Computed values

The (As_{Si}–Pt_{Si}) defect complex in elemental silicon (charge -1, spin 1, about C3v symmetry, nucleus: Si with 4 Si at 2.36 to 2.37 Å, 3.8 Å from the atom with the most spin, mean of 6 alike) was studied in DD-PBE0 on HSE06 geometries (remark: the ground state is unsure; sensitive to the k-mesh), where its integrated spin magnetization in the atom's Voronoi volume equals 0.046 electrons.